Calculated properties

crystal & space group & system & method & remark & result \\
\hline
monoclinic Sr₃W₂O₉ & C2/c, No. 15 & Oᵢ & HSE06 & further charges may be stable & ε(4+/3+) − E_v 0.79 eV; E_c − ε(4+/3+) 3.50 eV; ε(3+/2+) − E_v 1.28 eV; E_c − ε(3+/2+) 3.02 eV; ε(2+/0) − E_v 1.45 eV; E_c − ε(2+/0) 2.85 eV \\
HgCdTe2 & P-4m2 & F on Te's site & HSE06 & - & ε(+/0) − E_v 0.72 eV; E_c − ε(+/0) 0.00 eV \\
tetragonal Hf₃GeO₈ & I4̄2m, No. 121 & Ge_Hf, Wyckoff 4d, x = 0, y = 0.5, z = 0.25 & r2SCAN with HSE06 band edges & further charges may be stable & ε(0/2-) − E_v 4.49 eV; E_c − ε(0/2-) 1.90 eV \\
SrMg3TiN4 & I41/a & interstitial H & HSE06 & - & ε(+/-) − E_v 2.36 eV; E_c − ε(+/-) 1.23 eV \\
Mg2(SeO3)F2 & Pnma & interstitial H & DD-RSH-CAM & - & ε(+/0) − E_v 4.54 eV; E_c − ε(+/0) 4.59 eV; ε(0/-) − E_v 5.35 eV; E_c − ε(0/-) 3.78 eV \\
tetragonal Ag₅(PO₄)Se & P4/nmm, No. 129 & Cl_O & r2SCAN with HSE06 band edges & further charges may be stable & ε(+/0) − E_v 1.33 eV; E_c − ε(+/0) 0.02 eV \\
orthorhombic LiCa₇Ge₃H₃ & Pnma, No. 62 & V_Ca, Wyckoff 8d, x = 0.09, y = 0.11, z = 0.94 & r2SCAN with HSE06 band edges & further charges may be stable & ε(-/2-) − E_v 0.24 eV; E_c − ε(-/2-) 1.00 eV \\
diamond cubic Si & Fd3̄m, No. 227 & S_Si-Fᵢ complex & r²SCAN & - & ε(+/0) − E_v 0.73 eV \\
rhombohedral ZnInGaO₄ & R3m, No. 160 & Fe_Ga & r2SCAN with HSE06 band edges & - & ε(+/0) − E_v 1.36 eV; E_c − ε(+/0) 1.64 eV \\
perovskite BiInO₃ & Pna2₁, No. 33 & substitutional vanadium impurity at the indium site & r2SCAN with HSE06 band edges & - & ε(-/3-) − E_v 3.72 eV; E_c − ε(-/3-) 0.45 eV; ε(3-/4-) − E_v 3.96 eV; E_c − ε(3-/4-) 0.22 eV \\
rhombohedral In₆TeO₁₂ & R3̄, No. 148 & F_O, 18f (0.02, 0.22, 0.4) & r2SCAN with HSE06 band edges & further charges may be stable & ε(+/0) − E_v 2.86 eV; E_c − ε(+/0) 0.01 eV \\
ZrOTe & P4/nmm & Co on Zr's site & r2SCAN+rVV10 with HSE06 band edges & - & ε(0/-) − E_v 0.35 eV; E_c − ε(0/-) 0.94 eV \\
zinc blende GaP & F4̄3m, No. 216 & O_P-Hᵢ complex & r²SCAN & - & ε(2+/0) − E_v 0.25 eV \\
hexagonal Y₂O₂S & P3̄m1, No. 164 & V_Y & HSE06 & - & ε(3+/+) − E_v 1.24 eV; E_c − ε(3+/+) 2.90 eV; ε(+/3-) − E_v 1.36 eV; E_c − ε(+/3-) 2.78 eV \\
orthorhombic Y₃AlO₆ & Cmc2₁, No. 36 & Al_Y, Wyckoff site 8b, x = 0.19, y = 0.39, z = 0.04 & r2SCAN with HSE06 band edges & further charges may be stable & ε(2+/0) − E_v 0.94 eV; E_c − ε(2+/0) 5.14 eV; ε(0/2-) − E_v 5.44 eV; E_c − ε(0/2-) 0.63 eV \\
monoclinic CsOH·3H₂O & P2₁/c, No. 14 & Ca_Cs & r2SCAN+rVV10 with HSE06 band edges & - & ε(+/0) − E_v 5.71 eV; E_c − ε(+/0) 0.80 eV \\